{"formula": "Ge2Si3C3", "sg": "Pm, monoclinic", "case": "neutral Si-on-Ge antisite defect (SiGe) (site 2 of 2), 32 atoms per supercell", "xc": "DFT-HSE06", "density of states within about 0.4 eV of the Fermi energy [states/eV per atom]": 0.129}
{"formula": "NbCo4Cu", "sg": "F-43m, cubic", "case": "neutral Co-on-Nb antisite defect (CoNb), 24 atoms per supercell", "xc": "DFT-r2SCAN", "mean outward relaxation of the nearest neighbours around the defect [Å]": -0.026, "displacement d_max of the most displaced host atom [Å]": 0.031}
{"formula": "Zr3FeSi3", "sg": "C2/m, monoclinic", "case": "Ge dopant on a Si site (GeSi) (next to 3 Fe), site fraction 1/18", "xc": "BEEF-vdW", "remark": "doubtful: it includes the strain energy of another functional's geometry", "energy of substitution [eV]": 0.69}
{"formula": "SnSiGe2", "sg": "Pmc21, orthorhombic", "case": "(010) surface plane, slab thickness 21.3 Å, H-passivated", "xc": "optB86b-vdW", "electron affinity [eV]": 4.11}
{"formula": "wurtzite gallium phosphide", "sg": "P63mc, hexagonal", "case": "Ni dopant on a Ga site (NiGa), site fraction 1/18", "xc": "BLYP", "remark": "doubtful", "total spin magnetic moment of the cell [Bohr magnetons]": 1.016, "maximum site-projected spin moment [Bohr magnetons]": 0.502}
{"formula": "Fe5Sn", "sg": "P-3m1, trigonal", "case": "neutral Sn-on-Fe antisite defect (SnFe) (next to 12 Fe and 2 Sn), supercell of 36 atoms, under tin-rich conditions", "xc": "MACE-MPA-0 (machine-learned potential)", "defect formation enthalpy ΔHf [eV]": 1.15}
{"formula": "Ta2Ni9Al", "sg": "P4/mmm, tetragonal", "case": "Mo dopant on a Ta site (MoTa), site fraction 1/8", "xc": "DFT-r2SCAN", "energy of substitution [eV]": 1.55}
{"formula": "ZnInGaSnN4", "sg": "Pm, monoclinic", "xc": "WC", "volume per atom [Å^3/atom]": 13.7}